First-principles data

Formula & Space group & Method & Remark & Bulk over shear modulus & Longitudinal sound speed [km/s] & Transverse sound speed [km/s] & Mean sound speed [km/s] & Debye temperature [K] & Minimum lattice thermal conductivity [W/(m K)] \\
\hline
manganese nickel arsenide (MnNiAs$_{6}$) & C2/m, No. 12 & r2SCAN & metallic, and in good metals electrons carry most of the heat & 0.98 & 4.70 & 3.09 & 3.38 & 380 & 0.86 \\